According to r2SCAN+DMFT at 600 K, paramagnetic, RuTaO4 in I4_1md (double counting: following, kelvin: 600) has a paramagnet's largest lasting local moment along one axis by DMFT of 0.85 μB.
According to r2SCAN+U, Mg2NiO3 in C2/m has a bulk modulus of 181 GPa.